First-principles data

compound & symmetry & theory & computed smallest direct gap [eV] \\
\hline
beta-berlinite (AlPO4) & - & WC & 5.752 \\
BaSnHf2O6 & Pmm2, orthorhombic & HSE06@PBE & 4.226 \\